MgCdSe2 (space group R3m), Li(Mg) center, in the growth environment that most promotes this defect by r²SCAN+rVV10 with HSE06 band edges (remark: further charges may be stable) => defect formation energy at the valence band maximum (q = +1) 1.26 eV, defect formation energy at the valence band maximum (q = 0) 0.98 eV, defect formation energy at the valence band maximum (q = -1) 1.45 eV
SrZn2(AsO4)2 (space group P21/c), La(Sr) center, in the growth environment that most promotes this defect by r²SCAN with HSE06 band edges => defect formation energy at the valence band maximum (q = +1) -2.51 eV, defect formation energy at the valence band maximum (q = -1) 5.70 eV
BiScS3 (space group P21/m), Bi on S's site, site 2e at 0.73 0.25 0.97, in the growth that favours it most by r²SCAN+rVV10 with HSE06 band edges (remark: further charges may be stable) => defect formation energy at the valence band maximum (q = +3) -1.39 eV, defect formation energy at the valence band maximum (q = +2) -0.48 eV, defect formation energy at the valence band maximum (q = +1) 0.26 eV, defect formation energy at the valence band maximum (q = 0) 0.99 eV, defect formation energy at the valence band maximum (q = -1) 1.83 eV
pyrochlore Y2Ge2O7 (space group Fd-3m), Y vacancy, in the growth that favours it most by r²SCAN with HSE06 band edges => defect formation energy at the valence band maximum (q = +3) 3.60 eV, defect formation energy at the valence band maximum (q = 0) 6.03 eV, defect formation energy at the valence band maximum (q = -2) 8.02 eV, defect formation energy at the valence band maximum (q = -3) 9.76 eV